Si [C2/m, No. 12], under biaxial strain of +1.6% in the (001) plane by GFN1-xTB (tight binding) (remark: without LO-TO splitting) => highest zone-center phonon 457 cm-1 [experimental value: unstrained Si (Fd-3m): highest zone-centre phonon = 520 cm⁻¹ (Raman scattering)]
α-HfNBr, at p = 6 GPa by PBE+D3(BJ) (remark: without LO-TO splitting) => highest zone-center phonon 714 cm-1
ordered Cd0.5Hg0.5S0.5Se0.5 [R3m, No. 160], uniaxially strained by +2.4% along [0001] by PET-OMAD-S (machine-learned potential) (remark: without LO-TO splitting) => highest zone-center phonon 248 cm-1
ZrN [Fm-3m, No. 225], lattice fixed to that of NbN by DFT-PBEsol (remark: without LO-TO splitting) => highest zone-center phonon 619 cm-1
Gd2TiAlO6 [Fm-3m, No. 225] by SevenNet-l3i5 (machine-learned potential) (remark: without LO-TO splitting) => highest zone-center phonon 851 cm-1
LaAlO3 [P3m1, No. 156] by DFT-PBEsol (remark: without LO-TO splitting) => highest zone-center phonon 710 cm-1
Na4MgAu [I422, No. 97] by DFT-PBE (remark: doubtful; without LO-TO splitting) => highest zone-center phonon 279 cm-1
ordered LiTa0.5Nb0.5O3 [R-3, No. 148] by DFT-r2SCAN (remark: without LO-TO splitting) => highest zone-center phonon 901 cm-1
CuBiSCl2 [Cmcm, No. 63], uniaxially strained by -3% along [010] by MACE-MPA-0 (machine-learned potential) (remark: without LO-TO splitting) => highest zone-center phonon 329 cm-1
ScGaAlN3 [Imm2, No. 44], under biaxial strain of +2% in the (001) plane by DFT-PBE (remark: without LO-TO splitting) => highest zone-center phonon 600 cm-1
MgFeF4 [Cmmm], -2.25% uniaxial strain along [001], other dimensions held by PET-OMat-S (machine-learned potential) (remark: without LO-TO splitting) => highest zone-center phonon 497 cm-1
Cs2CuInI6 [Fm-3m, No. 225], at p = 4 GPa by DFT-r2SCAN (remark: without LO-TO splitting) => highest zone-center phonon 158 cm-1